Computed values

- H₂O₂* → OOH* + H* on Ir(111) precovered with 2.9 PF₃/nm², 1.03 nm² surface supercell: rev-vdW-DF2 (remark: a reactant or product has no intact minimum; further bonds break past the saddle) dTS(O-H), breaking bond 1.39 angstrom, magnitude of the imaginary vibrational wavenumber at the saddle point, slab kept rigid 1057 cm^-1, net adsorbate charge at the transition state from Bader analysis -0.18 e, ZPE(TS) − ZPE(reactant state) -0.19 eV